Simulation summary

BaCa5Mg6 in Cmmm
functional: r2SCAN
C_abs/V of a small sphere in water (400–700 nm): 33 μm²/μm³
C_abs/V of a small sphere in water (700–1350 nm): 8.3 μm²/μm³

La3Pt8Ga3 in C2/m
functional: r2SCAN
C_abs/V of a small sphere in water (400–700 nm): 15 μm²/μm³
C_abs/V of a small sphere in water (700–1350 nm): 4.9 μm²/μm³

Rh6HfSc5 in Cmmm, orthorhombic
functional: r2SCAN
C_abs/V of a small sphere in water (400–700 nm): 21 μm²/μm³
C_abs/V of a small sphere in water (700–1350 nm): 6.6 μm²/μm³

Zn3Co4 in I4/mmm, tetragonal
functional: r2SCAN
C_abs/V of a small sphere in water (400–700 nm): 17 μm²/μm³
C_abs/V of a small sphere in water (700–1350 nm): 4.3 μm²/μm³

InAu4P10 in R3m, rhombohedral
functional: r2SCAN
C_abs/V of a small sphere in water (400–700 nm): 5.7 μm²/μm³
C_abs/V of a small sphere in water (700–1350 nm): 2.3 μm²/μm³

Ca3NiAl3Ge2 in P-62m
functional: r2SCAN
C_abs/V of a small sphere in water (400–700 nm): 15 μm²/μm³
C_abs/V of a small sphere in water (700–1350 nm): 4.7 μm²/μm³

Al8PdIr2 in Immm, orthorhombic
functional: r2SCAN
C_abs/V of a small sphere in water (400–700 nm): 13 μm²/μm³
C_abs/V of a small sphere in water (700–1350 nm): 4.8 μm²/μm³

Cu3PO4 in I-42m
functional: r2SCAN
C_abs/V of a small sphere in water (400–700 nm): 5.0 μm²/μm³
C_abs/V of a small sphere in water (700–1350 nm): 3.0 μm²/μm³

Pd7Au3Zn2 in Fmmm
functional: r2SCAN
C_abs/V of a small sphere in water (400–700 nm): 19 μm²/μm³
C_abs/V of a small sphere in water (700–1350 nm): 5.0 μm²/μm³

InPt4Pd4 in I4/mmm, tetragonal
functional: r2SCAN
C_abs/V of a small sphere in water (400–700 nm): 16 μm²/μm³
C_abs/V of a small sphere in water (700–1350 nm): 2.9 μm²/μm³

Au2AgRhSc4 in R-3m, rhombohedral
functional: r2SCAN
C_abs/V of a small sphere in water (400–700 nm): 26 μm²/μm³
C_abs/V of a small sphere in water (700–1350 nm): 7.9 μm²/μm³

Al2Nb2Ta in P4/mbm, tetragonal
functional: r2SCAN
C_abs/V of a small sphere in water (400–700 nm): 13 μm²/μm³
C_abs/V of a small sphere in water (700–1350 nm): 5.5 μm²/μm³

Zn4AuAg2 in Cmmm, orthorhombic
functional: r2SCAN
C_abs/V of a small sphere in water (400–700 nm): 19 μm²/μm³
C_abs/V of a small sphere in water (700–1350 nm): 2.5 μm²/μm³

Ir4Sr3Ge4 in I-43m, cubic
functional: r2SCAN
C_abs/V of a small sphere in water (400–700 nm): 17 μm²/μm³
C_abs/V of a small sphere in water (700–1350 nm): 7.8 μm²/μm³

Mo2RhPd in P4/mmm
functional: r2SCAN
C_abs/V of a small sphere in water (400–700 nm): 8.2 μm²/μm³
C_abs/V of a small sphere in water (700–1350 nm): 2.8 μm²/μm³

Sc3RhGa5 in Amm2
functional: r2SCAN
C_abs/V of a small sphere in water (400–700 nm): 13 μm²/μm³
C_abs/V of a small sphere in water (700–1350 nm): 4.3 μm²/μm³